{"formula": "SrNi₂Zn₃", "sg": "P4/nmm", "xc": "r²SCAN+rVV10", "total magnetic moment per atom [μ_B/atom]": 0.00}
{"formula": "SrBi₂S₄", "sg": "Pnma", "xc": "DFT-HSE06", "cell volume per atom [A^3/atom]": 25.1}
{"formula": "CsZr4N5", "sg": "P63/mmc", "xc": "r²SCAN+rVV10", "cell volume per atom [A^3/atom]": 14.0}
{"formula": "PbTi2O6", "sg": "P-31m", "xc": "r²SCAN+rVV10", "cell volume per atom [A^3/atom]": 11.3}
{"formula": "Ir₃AuBi₈", "sg": "R3̄", "xc": "r²SCAN+rVV10", "B0 [GPa]": 95}
{"formula": "KMg₁₂O₁₀F₅", "sg": "P4/mmm", "xc": "DFT-r2SCAN", "B0 [GPa]": 127}
{"formula": "Hf₅BN₃", "sg": "R3̄m", "xc": "DFT-r2SCAN", "computed band gap [eV]": 0.00}
{"formula": "Nd₃Ni₂In₂Sn₅", "sg": "Cmmm", "case": "(110) slab, no spin", "xc": "DFT-r2SCAN", "E_vac − EF [eV]": 4.13}
{"formula": "molybdenum", "sg": "Im3̄m", "case": "(110) slab", "xc": "DFT-r2SCAN", "DFT-r2SCAN H₂O adsorption energy [eV]": -0.64, "DFT-r2SCAN NH₃ adsorption energy [eV]": -0.99, "ΔEad(H₂O) − ΔEad(NH₃) from DFT with r²SCAN [eV]": 0.35}
{"formula": "Ni5Ge3", "sg": "C2/c", "xc": "DFT-r2SCAN", "remark": "−0.46 eV on another face", "energy of fluorine adsorption with the regularized-restored SCAN (r²SCAN) functional [eV]": -0.18}
{"formula": "NdAcON", "sg": "P4/mmm", "xc": "DFT-r2SCAN", "cell volume per atom [A^3/atom]": 18.3}
{"formula": "KGdSiO₄", "sg": "Pnma", "xc": "DFT-r2SCAN", "modulus of elasticity in shear [GPa]": 46, "Young's modulus E [GPa]": 119}
{"formula": "BaHfSe3", "sg": "Cmcm", "xc": "r²SCAN+rVV10", "cell volume per atom [A^3/atom]": 27.0}
{"formula": "Pd₃Au₃Zn₂Al₄", "sg": "P1", "case": "(001) slab", "xc": "BEEF-vdW, on RPBE's structures", "energy of adsorption Ead of hydrogen at the BEEF-vdW level [eV]": 0.16, "BEEF-vdW-computed energy of adsorption for CO [eV]": -0.67, "BEEF-vdW adsorption energy difference E_ads(H) − E_ads(CO) [eV]": 0.83}
{"formula": "AcTaO₄", "sg": "P2/c", "xc": "DFT-r2SCAN", "ρ [g/cm³]": 8.85, "cohesion energy [eV/atom]": 7.28}
{"formula": "HfSnO₄", "sg": "Pmma", "case": "(001) slab", "xc": "DFT-r2SCAN", "specific surface energy [J m-2]": 1.32}